formula	symmetry	theory	result	measured
h-BN-type ZnO	P6₃/mmc	HSE06	computed minimum direct band gap 2.79 eV	ZnO (wurtzite, P63mc): band gap 3.37 eV (bulk)
Co₃(AsO₄)₂	P1̄	r²SCAN+U	bulk modulus B_0 79 GPa	-
Ta₂Te₅	C2/m	r²SCAN+rVV10	magnetic moment 0.00 μB per atom	-
SnWO3	R-3	r²SCAN+rVV10	E_f -1.79 eV atom⁻¹	-